Within r²SCAN+rVV10+SOC, AlIn2GaP3Sb (space group Pm, No. 6) is found to have an electron effective mass m* of 0.13 m_e.